DFT-PBE run on cubic Ti2C (No. 227), (001) slab, t_film = 8.6 Å finished: electronic DOS in a window of about ±0.2 eV centered on the Fermi energy = 0.612 states/eV per atom
DFT-PBE run on 1T-PtSSe, 2D slab, 5-layer-thick film (remark: doubtful) finished: electronic DOS in a window of about ±0.2 eV centered on the Fermi energy = 0.165 states/eV per atom
DFT-PBEsol run on monoclinic Zr2NbMoC4 (No. 12), (010) slab, t_film = 8.0 Å finished: electronic DOS in a window of about ±0.2 eV centered on the Fermi energy = 0.388 states/eV per atom
r2SCAN+rVV10 run on MnP-type WP (No. 62) finished: electronic DOS in a window of about ±0.2 eV centered on the Fermi energy = 0.368 states/eV per atom
DFT-PBEsol run on trigonal SrCd2Sb2 (No. 164) (remark: doubtful) finished: electronic DOS in a window of about ±0.2 eV centered on the Fermi energy = 0.029 states/eV per atom
DFT (LDA) run on tetragonal LiFeAs (No. 129), (100) slab, t_film = 3.7 Å (remark: doubtful) finished: electronic DOS in a window of about ±0.2 eV centered on the Fermi energy = 1.282 states/eV per atom
DFT-PBEsol run on tetragonal HgTe (No. 119), (100) slab, t_film = 5.9 Å finished: electronic DOS in a window of about ±0.2 eV centered on the Fermi energy = 0.402 states/eV per atom
DFT-PBE run on trigonal NiAuSn2 (No. 164), (11-20) slab, t_film = 12.5 Å finished: electronic DOS in a window of about ±0.2 eV centered on the Fermi energy = 0.601 states/eV per atom
DFT-PBE run on cubic OsRhAl2 (No. 225), (110) slab, t_film = 12.7 Å finished: electronic DOS in a window of about ±0.2 eV centered on the Fermi energy = 0.535 states/eV per atom
DFT-r2SCAN run on CrNiTe2, slab cut parallel to the (11-20) plane, slab thickness of about 8 Å (remark: doubtful) finished: electronic DOS in a window of about ±0.2 eV centered on the Fermi energy = 0.436 states/eV per atom, spin polarization near the Fermi level = -2.52 %, largest local spin magnetic moment μ_spin = 3.460 Bohr magnetons
revPBE run on hexagonal SrLaGe4 (No. 191), (11-20) slab, t_film = 6.6 Å finished: electronic DOS in a window of about ±0.2 eV centered on the Fermi energy = 0.472 states/eV per atom
DFT-PBEsol run on MnP-type CrP (Pnma), (100) surface, 10.6 Å film (remark: doubtful) finished: electronic DOS in a window of about ±0.2 eV centered on the Fermi energy = 0.949 states/eV per atom
DFT-r2SCAN run on MoGeSi (I4mm), (110) surface, 9.2 Å film finished: electronic DOS in a window of about ±0.2 eV centered on the Fermi energy = 0.477 states/eV per atom
DFT-PBEsol run on rhombohedral CeTiS2 (No. 166), (11-20) slab, t_film = 3.7 Å finished: electronic DOS in a window of about ±0.2 eV centered on the Fermi energy = 3.132 states/eV per atom
DFT-PBEsol run on tetragonal TiAu2 (No. 139), (110) slab, t_film = 12.1 Å finished: electronic DOS in a window of about ±0.2 eV centered on the Fermi energy = 0.747 states/eV per atom, largest local spin magnetic moment μ_spin = 0.002 Bohr magnetons
DFT-r2SCAN run on Ga (Cmce), (010) surface, 7.8 Å film (remark: doubtful) finished: electronic DOS in a window of about ±0.2 eV centered on the Fermi energy = 0.415 states/eV per atom
rev-vdW-DF2 run on Ta2NbC3 (P-3m1), (10-10) surface, 8.2 Å film finished: electronic DOS in a window of about ±0.2 eV centered on the Fermi energy = 0.383 states/eV per atom
DFT-PBE run on cubic Pt2CuZn (No. 225), (110) slab, t_film = 8.5 Å (remark: doubtful) finished: electronic DOS in a window of about ±0.2 eV centered on the Fermi energy = 0.390 states/eV per atom
DFT-r2SCAN run on Zr2N (P42/mnm), (001) surface, 8.2 Å film finished: electronic DOS in a window of about ±0.2 eV centered on the Fermi energy = 0.766 states/eV per atom
RPBE run on epsilon-Ti2N, (100) slab, t_film = 12.4 Å finished: electronic DOS in a window of about ±0.2 eV centered on the Fermi energy = 0.881 states/eV per atom
DFT-r2SCAN run on monoclinic Hf2ZrTiN4 (No. 12), (010) slab, t_film = 7.9 Å finished: electronic DOS in a window of about ±0.2 eV centered on the Fermi energy = 0.499 states/eV per atom
DFT-r2SCAN run on RuO2 (Pa-3), (110) surface, 5.1 Å film finished: electronic DOS in a window of about ±0.2 eV centered on the Fermi energy = 0.560 states/eV per atom
DFT-PBE run on rock-salt NbC (No. 225), (110) slab, t_film = 6.3 Å (remark: doubtful) finished: electronic DOS in a window of about ±0.2 eV centered on the Fermi energy = 0.488 states/eV per atom
DFT-PBE run on γ-TiAl (No. 123), (110) slab, t_film = 12.0 Å finished: electronic DOS in a window of about ±0.2 eV centered on the Fermi energy = 0.945 states/eV per atom